First-principles data

| crystal | case | theory | remark | ΔE$_{ads}$ relative to the clean surface (positive = weaker adsorption) [eV] |
|---|---|---|---|---|
| SiHCl$_3$ on the Si-terminated (10$\bar{1}$2) surface of TaSi$_2$ precovered with 7.9 Cl/nm² | 1.53 nm² cell | r²SCAN+rVV10//rev-vdW-DF2 | the same calculation in rev-vdW-DF2 missed its lab check on clean surfaces; the surface itself rearranges; the layer rearranges into a lower form than its reference; an adsorbed state may be short-lived; may include a further rebuilding of the surface; the clean surface was searched harder than the layer | 0.10 |
| chd adsorbed on Rh(111) precovered with 1.9 acac per nm² | 1.57 nm² cell, acac: acetylacetonate, chd: 1,3-cyclohexadiene | optB88-vdW//rev-vdW-DF2 | the same calculation in rev-vdW-DF2 missed its lab check on clean surfaces; the clean surface's cell may differ in width | 0.19 |
| MoO$_2$I$_2$ adsorbed on Mo(110) already carrying 3.6 C$_2$H$_5$ adsorbates per square nanometre | 1.12 nm² cell | RPBE//rev-vdW-DF2 | the same calculation in rev-vdW-DF2 missed its lab check on clean surfaces; it may split as it lands | 1.47 |
| SiH$_3$N(CH$_3$)$_2$ on the Ni/Si-terminated (111) surface of NiSi at an initial Cl coverage of 6.9 atoms nm⁻² | 1.16 nm² cell | rev-vdW-DF2 | this method missed its lab check on clean surfaces; an adsorbed state may be short-lived; it may split as it lands | 0.48 |